Simulation summary

layered hexagonal (held flat) GaN with Dy on 4.17% of the cation sites (stress-free, one quasi-random Ga46Dy2N48 cell) was studied in r2SCAN+rVV10 (remark: the same calculation in HSE06 missed its lab check; 4f levels left out), where its computed energy gap (counting any defect levels) equals 1.8 eV.
polar orthorhombic (Pca21) ZrO2 with La on 12.5% of the cation sites and W on 6.25% of the cation sites (no applied stress, one SQS realization with cell contents Zr26La4W2O64) was studied in HSE06 (remark: not checked against measurements), where its computed energy gap (counting any defect levels) equals 4.1 eV.